We ran hybrid DFT (HSE06) on VFeO4 (Cc, #9) and found that its average altermagnetic spin splitting (HSE06) is 0.105 eV.
When Fe2Ca2O5 (Pnma, #62) is calculated with a study of an altermagnet's splitting in HSE06 (with r2SCAN+U's k-mesh correction) (remark: from a coarse k-mesh), the average altermagnetic spin splitting (HSE06) is 0.009 eV.
We ran hybrid DFT (HSE06) on CuO (C2/c, #15) and found that its average altermagnetic spin splitting (HSE06) is 0.081 eV.
When Co2O(PO4) (P4122) is calculated with a study of an altermagnet's splitting in HSE06 (with r2SCAN+U's k-mesh correction) (remark: from a coarse k-mesh), the average altermagnetic spin splitting (HSE06) is 0.082 eV.